Calculated properties

DFT (r2SCAN) run on Ti2V2C3 [No. 12] finished: average Bader volume per Ti atom = 9.0 Å^3, average Bader volume per V atom = 10.3 Å^3, average Bader volume per C atom = 12.3 Å^3